First-principles data

crystal  space group  case  method  remark  result
wurtzite GaN co-doped with Mg (8.33% of cation sites) and Zr (8.33% of cation sites)  -  biaxially strained (0%) (0001) film, single Ga40Mg4Zr4N48 SQS, coherent polarization reversal through the layered hexagonal phase  PBEsol  the same calculation in r2SCAN+rVV10 missed its lab check; real films switch at far lower fields  intrinsic coercive field from the path's steepest slope (forward) 33.4 MV/cm; intrinsic coercive field from the path's steepest slope (backward) 33.2 MV/cm
Al(hfac)I2 adsorbed on Al/Cu-terminated η2-CuAl(001) (axes b < c < a)  -  hfac: hexafluoroacetylacetonate  rev-vdW-DF2  this method missed its lab check on binding energies  harmonic free energy of adsorption at 10 Pa (200 °C) -1.44 eV; harmonic free energy of adsorption at 10 Pa (300 °C) -1.13 eV; harmonic free energy of adsorption at 10 Pa (400 °C) -0.81 eV
gaseous Pt(MeCp)Me  -  name: methyl(methylcyclopentadienyl)platinum  binary-encounter-Bethe (BEB) theory on G0W0 levels//ωB97X-D3(BJ)  not checked against measurements; a ground state's spin is unsure  total electron-impact ionization cross section at 50 eV 26.0 Å²; total electron-impact ionization cross section at 70 eV 27.0 Å²; total electron-impact ionization cross section at 100 eV 26.0 Å²; total electron-impact ionization cross section at 200 eV 20.4 Å²; total electron-impact ionization cross section at 500 eV 11.9 Å²; total electron-impact ionization cross section at 1000 eV 7.22 Å²
aqueous cleavage of the Sn-O bond of Sn(OH)3-OSn(OH)2CH3 (a cluster model of a tin-oxo resist) by H2O2 (keeping its O-O bond)  -  3 additional explicit water molecules, 1 M etchant, pathway in which the metal first binds the incoming group  ωB97M-V/C-PCM//B3LYP-D4  this method missed its lab check; the metal has fewer neighbors than in many solids, so may react far more easily than its film; the metal may hold too few waters; ωB97M-V's barriers on metals are below measured ones; forms with a further bridge, which can be much lower, were left out  Gibbs energy barrier at 25 °C (largest rise from the reactants or any minimum reached first) 44.3 kJ/mol; log10 of the Eyring rate per bond in s⁻¹ (25 °C, 1 mol/L of etchant) 5.0
Pca2₁ ZrO2 with 6.25% Nb on cation sites and 3.12% N on anion sites  -  stress-free, one Zr30Nb2O62N2 SQS, most favourable unconstrained ferroelectric reversal path identified in a cell of 32 f.u.  HSE06 on r²SCAN+rVV10 geometries  -  theoretical band gap (at the transition state) 4.61 eV
Al3Ti  I4/mmm  free-standing 2.88 nm thick (101) film, D022 structure, 33 atomic layers, both faces Al-terminated and cut 0.87 Å above the next Al layer  RPBE on rescaled r²SCAN geometries  -  density of states at the Fermi level 0.415 states/(eV atom)
amorphous GaZnO_x (Ga/Zn = 1/5)  -  O atom (neighbours Ga at 1.83 Å (which has 4 O), Zn at 1.96 Å (4 O), Zn at 1.99 Å (4 O), Zn at 2.44 Å (5 O)), no defects, quench #7, broadening = 1 eV, energy calibrated to expt. ZnO peak  r²SCAN with half a core hole  not checked against measurements; a learned potential made the glass  peak cross-section of the O K-edge absorption (1st of 4 peaks) 0.98 Mb; peak cross-section of the O K-edge absorption (2nd of 4 peaks) 0.95 Mb; peak cross-section of the O K-edge absorption (3rd of 4 peaks) 1.07 Mb; peak cross-section of the O K-edge absorption (4th of 4 peaks) 0.44 Mb
ZnSe:Cl (F-43m, [Cl] = 1.4×10²¹ cm⁻³, 6.25% of the Se sublattice)  -  neutral dopants in a periodic supercell, undoped r2SCAN lattice parameters, without SOC  LAK on r²SCAN geometries  not checked against measurements; the sampled k-points may miss some valleys  Fermi level above the conduction band edge (undoped host with as many electrons in jellium) 1.235 eV